formula  theory  remark  result
rhombohedral Y6WO12(10-11) covered by rhombohedral PtCoO2(0001)  r²SCAN+rVV10  this method failed a lab check: work of separation  work of separation 2.48 J/m²
NiAl(110) on Ta3N5(011) (pseudobrookite structure)  r²SCAN+rVV10  this method failed its lab check  work of separation 1.68 J/m²; work of adhesion (at most twice the metal's surface energy) 1.68 J/m²; contact angle 99 degrees